First-principles data

At the LDA level, SbAlO3 (Pm-3m) shows a cell volume per atom of 10.1 Å^3/atom.
According to r²SCAN+SOC, ZnSc2Hf (P4/mmm) has a cell volume per atom of 20.9 Å^3/atom.
At the r²SCAN+D4 level, K₆Ag₂IBr₃ (C2, No. 5) shows a cell volume per atom of 38.7 Å^3/atom.
According to PBEsol, Nb2MoO8 (P1) (+0.8% biaxial strain in the (001) plane) has a cell volume per atom of 14.1 Å^3/atom.
According to PET-MAD-S 1.6+D3(BJ) (machine-learned potential), In₂AlAs₃ (P6₃mc, No. 186) has a cell volume per atom of 26.1 Å^3/atom.
According to MACE-MPA-0 (machine-learned potential), Ca₅Ga (P4/mmm, No. 123) has a cell volume per atom of 36.1 Å^3/atom.
At the r2SCAN level, InGa₃P₂As₂ (P3m1, No. 156) shows a cell volume per atom of 22.8 Å^3/atom.
According to PBEsol, Sn2Hg3Se2Te3 (R3m) has a cell volume per atom of 26.7 Å^3/atom.